Calculated properties

Within r2SCAN+rVV10, K2S (P63/mmc) is found to have a m_e* (∥ ab) of 0.33 m₀ and an electron effective mass m_e* along the c direction of 0.36 m₀.
Au2Ga9Y3 (Immm) was studied in DFT-r2SCAN, where its resistivity–mean free path product along the worst axis equals 29.0 ×10⁻¹⁶ Ω m².
Within r2SCAN+U, AgMnO8S2 (C2/m) is found to have a nearest-neighbour S–O distance of 1.44 Å, a nearest-neighbour Mn–O distance of 1.89 Å and a nearest-neighbour Ag–O distance of 2.39 Å.
O2SeYb2 (P-3m1) was studied in DFT-r2SCAN, where its unsigned on-site spin magnetic moment (Yb, w/ SOC) equals 0.74 μ_B and its total spin moment (SOC included) equals 1.60 μB per formula unit.
Within DFT-HSE06, Br6GeZn2 (C2/c) is found to have a calculated minimum vertical gap between the valence and conduction bands of 3.60 eV and a calculated band gap including spin-orbit coupling of 3.57 eV.
Within r2SCAN+rVV10, BiDy2Rb3Te6 (C2/m) is found to have a mean atomic volume of 37.2 Å^3/atom.
Ag2Cl8RbTc (P-1) was studied in r2SCAN+rVV10, where its mean atomic volume equals 24.9 Å^3/atom.
Mg2Pt4Zn3 (C2/m) was studied in DFT-r2SCAN, where its calculated band gap including spin-orbit coupling equals 0.00 eV.
FeO5Y2 (Pnma) was studied in r2SCAN+U, where its Y 4d partial density of states at the Fermi level per eV per Y atom equals 0.006, its Fe 3d partial density of states at the Fermi level per eV per Fe atom equals 0.086 and its O 2p partial density of states at the Fermi level per eV per O atom equals 0.076.
Within r2SCAN+rVV10, C14H8Br2N2O2Re (P-1) is found to have a total magnetic moment per atom of 0.00 Bohr magnetons per atom.
Within DFT-r2SCAN, Ca2Pd6Si (R-3m) is found to have a formation energy from the elements of -0.78 eV per atom.
HoCr6Ge6 (Amm2) was studied in DFT-r2SCAN, where its average QTAIM charge of Ho equals 1.55 e, its average QTAIM charge of Cr equals 0.50 e and its average QTAIM charge of Ge equals -0.76 e.